Computed values

Compound & Case & Functional & Result \\
\hline
w-AlN & Nᵢ–Sc_Al complex, charge 0, spin 1/2, about Cs symmetry, nucleus: N with 4 Al at 1.87 to 1.90 Å, 2.74 Å from the atom with the most spin, mean of 2 alike & DD-PBE0 on HSE06 geometries & isotropic ¹⁴N hyperfine coupling a 8.83 MHz; axial ¹⁴N hyperfine coupling b (A∥ = a + 2b) 1.97 MHz; net spin on the atom (in its Voronoi cell) 0.036 electrons \\
wurtzite GaN & Fᵢ–Li_Ga complex, charge -2, spin 1/2, about Cs symmetry, nucleus: N with 4 Ga at 1.93 to 1.98 Å, 2.84 Å from the atom with the most spin, mean of 2 alike & DD-PBE0 on HSE06 geometries & isotropic ¹⁴N hyperfine coupling a 2.40 MHz; axial ¹⁴N hyperfine coupling b (A∥ = a + 2b) 1.20 MHz; quadrupole coupling eQVzz/h of ¹⁴N -0.44 MHz; net spin on the atom (in its Voronoi cell) 0.018 electrons \\